Formula	Space group	Functional	Remark	Hole conductivity effective mass (directional harmonic mean) [mₑ]
Na2MgBrClI2	Immm	PBEsol	doubtful	0.961
Na3ClF2	P-3m1	PBEsol	doubtful	1.135
PbBiF5	C2/c	PBEsol+D3(BJ)	doubtful	0.591
ordered Mg0.4Zn0.6S0.8Se0.2	R3m	r2SCAN+SOC	-	0.441